DFT results

r2SCAN gives BeCuCoSi (110) in F-43m, #216 a work function of 5.0 eV.